{"compound": "orthorhombic W3MoGeSi7", "space_group": "Amm2", "system": "(010) plane strained biaxially by +3%, remaining dimensions unchanged", "method": "DFT-r2SCAN", "avg. NN distance rNN [Å]": 2.641, "minimum distance from Ge to its nearest neighbors [Å]": 2.680, "maximum first-shell bond length around germanium [Å]": 2.737}
{"compound": "MoW3", "space_group": "Fm-3m", "system": "on the lattice of TaW3", "method": "DFT-PBEsol", "avg. NN distance rNN [Å]": 2.752, "mean bond length between the Mo site and its 8 nearest neighbours [Å]": 2.752}